Calculated properties

Calculations on TeOBr⁻(g) → TeO(g) + Br⁻(g) with ωB97M-V//ωB97X-D3(BJ) (remark: not checked against measurements; a ground state's spin is unsure) yield a reaction energy for dissociation at 0 K of 1.02 eV.
With ωB97M-V//ωB97X-D3(BJ), we obtain for the gas-phase dissociation GeMeCl3⁻ → GeMeCl2⁻ + Cl (remark: not checked against measurements) a reaction energy for dissociation at 0 K of 2.36 eV.